1. SrAu4Sb in F-43m: DFT (r2SCAN) lattice constant a 8.045 Å
2. MoRu7Co2 in Cm: DFT (r2SCAN) lattice constant a 9.615 Å, lattice constant b 2.683 Å, lattice constant c 10.15 Å
3. MnFe2Al in Fm-3m, Ag_Al, 1 out of 8: DFT (r2SCAN) (remark: not the ground state) lattice constant a 5.873 Å, mean distance from the doped site to its 8 nearest neighbours 2.574 Å, change in volume per atom 1.669 %
4. MgZn2S2Se in Cm, As_S (next to 1 Mg and 3 Zn), 1 out of 12: DFT (r2SCAN) lattice constant a 13.15 Å, lattice constant b 3.970 Å, lattice constant c 5.566 Å, mean distance from the doped site to its 4 nearest neighbours 2.477 Å, change in volume per atom 0.993 %
5. NaCl-type InP: DFT (r2SCAN) lattice constant a 5.493 Å
6. LaRh3Ga2 in P6/mmm: DFT (r2SCAN) lattice constant a 5.641 Å, lattice constant c 3.807 Å
7. ZrPd6Bi in P4/mmm: DFT (r2SCAN) lattice constant a 4.044 Å, lattice constant c 8.135 Å
8. RhBiS in P2_13: DFT (r2SCAN) lattice constant a 6.185 Å [experiment: a = 6.138 Å (pyrite-type derivative, 298 K)]
9. Y2MnAuC in P4/mmm, N_C, 1 out of 6: DFT (r2SCAN) lattice constant a 4.943 Å, lattice constant c 3.892 Å, mean distance from the doped site to its 2 nearest neighbours 1.947 Å, change in volume per atom -0.629 %
10. Fe8Ni in I4/mmm: DFT (r2SCAN) lattice constant a 8.559 Å, lattice constant c 2.854 Å, density 8.028 g/cm³, mean distance to the nearest neighbour 2.470 Å, shortest distance between two atoms 2.470 Å
11. Sn2Te2Se, S_Se in a sheet, 1 out of 7: DFT (r2SCAN) lattice constant a 4.180 Å, height between the outermost atoms 6.836 Å, mean distance from the doped site to its 6 nearest neighbours 2.931 Å, change in area per atom -0.206 %
12. ZrTe2 in P6_3mc: r²SCAN+D3(BJ) lattice constant a 3.984 Å, lattice constant c 13.74 Å
13. FeSeS in P2_1/c: hybrid DFT (HSE06) lattice constant a 5.778 Å, lattice constant b 5.600 Å, lattice constant c 5.774 Å
14. TiIrCuAl in F-43m: DFT (r2SCAN) lattice constant a 6.061 Å, density 9.862 g/cm³, mean distance to the nearest neighbour 2.625 Å, shortest distance between two atoms 2.625 Å
15. 4H-Ge, Br_Ge (site 2 of 2), 1 out of 32: DFT (r2SCAN) (remark: doubtful: the cell, or its vacuum, may be too small for this result) lattice constant a 4.054 Å, lattice constant c 13.29 Å, mean distance from the doped site to its 4 nearest neighbours 3.067 Å, change in volume per atom 3.736 %
16. Ba2ZrTiO6 in Fm-3m: DFT (r2SCAN) lattice constant a 8.191 Å
17. AgMnInTe3 in P1: DFT (r2SCAN) lattice constant a 4.540 Å, lattice constant b 6.445 Å, lattice constant c 7.855 Å
18. NbW3S7Te in P3m1: r²SCAN+D3(BJ) lattice constant a 3.249 Å, lattice constant c 25.09 Å
19. InSiTe3, Ge_In in a sheet, 1 out of 6: DFT (r2SCAN) lattice constant a 7.095 Å, height between the outermost atoms 3.796 Å, mean distance from the doped site to its 6 nearest neighbours 2.967 Å, change in area per atom -0.657 %
20. In2Ga2S3Se in Cm: r²SCAN+D3(BJ) lattice constant a 16.26 Å, lattice constant b 3.758 Å, lattice constant c 6.525 Å, density 4.574 g/cm³, mean distance to the nearest neighbour 2.387 Å, β of the conventional cell 97.56 °
21. SrLaCuTe3 in P-1: DFT (r2SCAN) lattice constant a 4.438 Å, lattice constant b 9.456 Å, lattice constant c 9.786 Å
22. Ca2MgPt4Al3 in P-4m2: DFT (r2SCAN) lattice constant a 4.153 Å, lattice constant c 10.92 Å
23. Sr2ZnSb2 in Ibam: hybrid DFT (HSE06) lattice constant a 6.943 Å, lattice constant b 13.61 Å, lattice constant c 6.784 Å, density 5.015 g/cm³, mean distance to the nearest neighbour 2.957 Å, mean distance from Sb to its 2 nearest neighbours 2.755 Å
24. Mn3Fe2Pd2Ni3 in P4mm, Zn substituting for Mn (site 2 of 3), 16.7% Zn: DFT (PBEsol) lattice constant a 2.686 Å, lattice constant c 17.04 Å, mean distance from the doped site to its 12 nearest neighbours 2.557 Å, change in volume per atom -0.437 %